Calculated properties

According to HSE06+BSE, thortveitite-type scandium pyrogermanate (at 6 gigapascals) has a median of the optical transition energies of 8.486 eV.

At the r2SCAN+rVV10 level, bismuth fluoride (space group #63) shows a median of the optical transition energies of 8.454 eV.